Computed values

[scalar-relativistic ωB97M-V] isolated B⁰–Zr⁰ atom pair, lowest-energy electronic solution found, classical scattering integral over the repulsive part of the pair potential, energy as ECM (remark: not checked against measurements): momentum-transfer cross section (at 100 eV) = 2.39 Å², momentum-transfer cross section (at 300 eV) = 1.34 Å², momentum-transfer cross section (at 1000 eV) = 0.602 Å², momentum-transfer cross section (at 3000 eV) = 0.252 Å²
[ωB97M-V//r²SCAN+rVV10] SiH2(NMe2)2 adsorbed on amorphous Al2O3 with 7.2 OH per nm², molecular adsorbate, areal density 0.90 nm⁻² (remark: not checked against measurements; one small patch, and a learned potential made the glass; the surface is metastable, as it has a lower form): adsorption energy (negative if bound) = -1.51 eV
[RPBE//rev-vdW-DF2] BH2N(CH3)2* → N(CH3)2* + BH2* on Mo(321) (remark: not checked against measurements): reaction energy (each species adsorbed separately) = -0.61 eV
[HSE06 + Boltzmann transport with a constant relaxation time] half-Heusler BiNiZr, crystal structure from r2SCAN (remark: the same calculation in r2SCAN missed its lab check on Hall coefficients for a constant mean free path): ordinary weak-field Hall coefficient at 295 K (negative if electron-like) = -3.06 ×10⁻¹⁰ m³/C